DFT results

| compound | symmetry | functional | remark | largest atomic moment [μB] | magnetisation [T] | size of the spin polarisation at Fermi level [%] | lead of parallel spins over the best other order [meV per magnetic atom] |
|---|---|---|---|---|---|---|---|
| Al15C8Tc | P3m1 | DFT (r2SCAN) | the magnetic order is undecided | 0.48 | 0.03 | 17 | 2 |